First-principles data

1. NaCu3Te2 [R-3m]: r2SCAN meta-GGA m*$_{DOS}$ (electrons) 0.12 m0, effective DOS N$_{c}$ (T = 300 K) 1e+18 per cm³, energy difference between the first and second conduction bands 1.15 eV, hole effective mass 1.2 m0, valence-band density-of-states effective mass 2.9 m0, effective density of states at the valence band edge at 300 K 1.2e+20 per cm³
2. CaNi5Si3 [Cmcm]: r2SCAN meta-GGA ħω_p (intraband, unscreened) 3.14 eV, smallest eigenvalue of the unscreened plasma frequency tensor 2.77 eV, lowest bulk plasmon energy 17.60 eV, −Re(ε)/Im(ε) at a wavelength of 633 nm 0.29, solar absorptance α$_{s}$ (opaque) 41 %, fraction of daylight transmitted by a 10-nm-thick film 29 %
3. NaGa(TeO3)2 [Pbca]: r2SCAN meta-GGA m*$_{DOS}$ (electrons) 0.62 m0, effective DOS N$_{c}$ (T = 300 K) 1.2e+19 per cm³, energy difference between the first and second conduction bands 0.07 eV, hole effective mass 3.9 m0, valence-band density-of-states effective mass 5.4 m0, effective density of states at the valence band edge at 300 K 3.2e+20 per cm³
4. SmDyNCl3 [C2/m]: r2SCAN+rVV10 (remark: 4f levels left out) convex hull distance ΔE$_{hull}$ 8 meV/atom, density 5.26 g/cc
5. Ra2Cu(PO4)2 [C2/m]: r2SCAN shifted to the HSE06 gap static refractive index n(0) 1.64, high-frequency dielectric constant 2.68, index of refraction at 589 nm 1.65, long-wavelength birefringence 0.067, birefringence at a wavelength of 589 nm 0.084, Abbe's number 44
6. Ba2Ni2As2N [C2/m]: r2SCAN meta-GGA elastic constant C$_{46}$ 5.3 GPa
7. Ir3In2S2 [R-3m]: r2SCAN meta-GGA ε$_{2}$ at 3 eV excluding the intraband (Drude) term 8.8, ε$_{2}$ at 5 eV excluding the intraband (Drude) term 9.6
8. VPd4Al [P4/mmm]: r2SCAN meta-GGA modulus of the aluminum nuclear quadrupole coupling e²Qq/h 4.19 MHz, highest nuclear quadrupole resonance frequency of aluminum 1.26 MHz
9. Ag$_{3}$Ga$_{4}$Sr$_{2}$Zn [P-4m2]: r2SCAN meta-GGA ε$_{2}$ at 3 eV excluding the intraband (Drude) term 4.7, ε$_{2}$ at 5 eV excluding the intraband (Drude) term 4.3
10. Ni(NO$_{3}$)$_{2}$ (nickel nitrate) [Pmn2$_{1}$]: r2SCAN+U m$_{h}$* (∥ a) 1.5 m0, effective hole mass along the crystallographic c axis 21 m0
11. Ba$_{2}$NiO$_{6}$Ru [P6$_{3}$/mmc]: HSE06 hybrid DFT largest magnitude of the magnetisation integrated over one Ru-centred atomic sphere 1.49 μ_B, largest magnitude of the magnetisation integrated over one Ni-centred atomic sphere 1.43 μ_B, largest magnitude of the magnetisation integrated over one O-centred atomic sphere 0.28 μ_B
12. In$_{2}$ScTe$_{4}$Y [P2/m]: r2SCAN+rVV10 nearest-neighbour bond length d(Sc–Te) 2.97 Å, nearest-neighbour bond length d(Y–Te) 3.06 Å, nearest-neighbour bond length d(In–Te) 3.30 Å
13. HfO$_{6}$SrW [P-31c]: r2SCAN meta-GGA nearest-neighbour bond length d(W–O) 1.92 Å, nearest-neighbour bond length d(Hf–O) 2.07 Å, nearest-neighbour bond length d(Sr–O) 2.55 Å
14. Li$_{2}$Mn$_{2}$NiO$_{6}$ [Cmce]: r2SCAN+U convex hull distance ΔE$_{hull}$ 85 meV/atom, density 4.27 g/cc
15. LaPdAlGe2 [I-4m2]: r2SCAN meta-GGA ε′(633 nm) 4.0, ε$_{2}$ at 633 nm 18
16. elpasolite F$_{6}$FeKRb$_{2}$: r2SCAN+SOC spin contribution to the magnetization 0.33 T